Computed values

When N3 Ti2 V1(010) in P2₁/m (d_slab = 4.4 Å) is calculated with GGA-PBEsol, the surface energy per unit area is 2.9 J/m2. We ran r²SCAN+D3(BJ)-ATM on Hf1 O8 Ti2 W1(010) in Cmmm (d_slab = 10.0 Å) and found that its surface energy per unit area is 0.9 J/m2. When the (101) surface of Ta2Sn in I4/mmm (9.8 Å film) is calculated with TM (remark: doubtful: it includes the strain energy of another functional's geometry), the surface energy per unit area is 2.8 J/m2. We ran SCAN+rVV10 on K2 O4 P1 Tl1(100) in Imm2 (d_slab = 14.2 Å) (remark: doubtful: it includes the strain energy of another functional's geometry) and found that its surface energy per unit area is 0.6 J/m2. We ran vdW-DF2 on Al1 O6 Ta2(001) in P4₂/mnm (d_slab = 4.5 Å) (remark: doubtful: it includes the strain energy of another functional's geometry) and found that its surface energy per unit area is 2.6 J/m2. When O6 Ra2 Ta1 Tl1(110) in Fm3̄m (d_slab = 6.0 Å) is calculated with HSE, the surface energy per unit area is 1.0 J/m2. We ran SCAN+rVV10 on the (100) surface of Al5P4Sb in I-4 (17.7 Å film) (remark: doubtful: it includes the strain energy of another functional's geometry) and found that its surface energy per unit area is 1.6 J/m2. We ran optB86b-vdW on O8 Si1 Sr1 V2(101̄0) in P3̄ (d_slab = 9.2 Å) (remark: doubtful: it includes the strain energy of another functional's geometry) and found that its surface energy per unit area is 0.9 J/m2. When Ir1 V8(110) in I4/mmm (d_slab = 6.3 Å) is calculated with r²SCAN, the surface energy per unit area is 3.1 J/m2. We ran HSEsol on Pt1 Rh2 V3(110) in P4/mmm (d_slab = 5.7 Å) (remark: doubtful: it includes the strain energy of another functional's geometry) and found that its surface energy per unit area is 3.0 J/m2. We ran N12 on Ni2 Pt1(100) in C2/m (d_slab = 11.6 Å) (remark: doubtful: it includes the strain energy of another functional's geometry) and found that its surface energy per unit area is 2.3 J/m2. We ran GGA-PBEsol on the (100) surface of HfIrGe in Pnma (12.9 Å film) and found that its surface energy per unit area is 2.2 J/m2. We ran GGA-PBEsol on Ta6 Ti1 W5(001) in Immm (d_slab = 20.5 Å) and found that its surface energy per unit area is 3.1 J/m2. We ran GGA-PBEsol on Hg2 Yb1(101̄1) in P6/mmm (d_slab = 10.6 Å) and found that its surface energy per unit area is 0.8 J/m2. When Cd1 S2 Zn1(110) in Pmn2₁ (d_slab = 10.2 Å) is calculated with r²SCAN, the surface energy per unit area is 0.4 J/m2. When the (101) surface of La3W2N6 in I4/mmm (3.9 Å film) is calculated with r²SCAN, the surface energy per unit area is 1.4 J/m2.